| compound | system | functional | result |
|---|---|---|---|
| adsorbed Cu cluster of 4 atoms on alpha-cristobalite SiO<sub>2</sub> (101) having 4.9 Si-H sites per nm² | most favorable lying-down configuration | r2SCAN+rVV10 | shortest Cu-Cu distance in the cluster 2.25 Å; shortest distance to a surface H atom 1.57 Å; Σq_Bader over the cluster atoms 0.01 e; Hirshfeld-partitioned net spin moment on the supported cluster 0.0 μB; E<sub>adh</sub>, frozen free-cluster reference (positive = bound) 1.69 eV |
| a 2-atom Cu cluster on bare TiN(100) | lowest heaped or upright form | r2SCAN+rVV10 | shortest Cu-Cu distance in the cluster 2.20 Å; shortest distance to a surface N atom 1.86 Å; Σq_Bader over the cluster atoms -0.17 e; Hirshfeld-partitioned net spin moment on the supported cluster 0.0 μB; E<sub>adh</sub>, frozen free-cluster reference (positive = bound) 2.30 eV |